Computed values

[ωB97M-V//ωB97X-D3(BJ)] gas-phase dissociation CoCp(CO)2⁺ → Co(CO)2⁺ + Cp (remark: not checked against measurements; unsure, as CCSD(T) disagrees; the double hybrid and the other functionals disagree; may be wrong, to judge by measurements): D(0 K) = 3.13 eV
[rev-vdW-DF2//r2SCAN+rVV10] SiMe3Cl adsorbed on Ge(100)-(2×1), with one OH and one H on each dimer, and every OH on the same side of the row, coverage 0.78 per nm², reacted: split into SiC3H9 (on O) and Cl (unbound), 1 Si-Cl bond opened (remark: not checked against measurements; other products may be lower): E_ads for reactive adsorption from the gas phase (negative if exothermic) = -0.86 eV
[r2SCAN] amorphous In-Ga oxide (In:Ga = 1:1), O atom (bonded to 1 In and 2 Ga; 3.39 Å from the defect) at interstitial H (charge +1; as a hydroxyl; nearest metals Ga at 2.4 Å, In at 2.7 Å, In at 2.8 Å, Ga at 3.1 Å and Ga at 3.3 Å) (remark: not checked against measurements; a learned potential made the glass; without the cell's charged background, about 0.2 eV higher per unit of positive charge; with the core hole its sign may differ): initial-state O 1s core-level binding energy shift relative to the O average in the defect-free film = 0.54 eV, O 1s BE shift (initial state only, same atom, defective minus pristine) = 0.11 eV
[transition-state theory on r2SCAN+rVV10] bare Co(0001), reaction [C5H7O2]* + HfCl4 → Cl* + [C5H7O2]HfCl3* at a full inhibitor layer of acetylacetone (enol) (bound by Hacac → C5H7O2* + ½ H2; 2.7 per nm²), 1.47 nm² cell, gas at 10 Pa (remark: not checked against measurements; from a constrained structure, not a true saddle; with estimated vibrations): log10(k_−1/s⁻¹) for the reverse step at 250 °C = 12.0, log10 of the forward turnover frequency in s⁻¹ at 250 °C, neglecting the reverse reaction = 4.1